Ag2InGaSe2Te2 [C2], Bi substituting for Se, 1 in 8; DFT-LDA (remark: doubtful: it includes the strain energy of another functional's geometry); substitutional energy 1.6 eV
RuAl8 [I4/mmm], (110) surface, 11.9 Å film; DFT-LDA; E_vac − EF 4.5 eV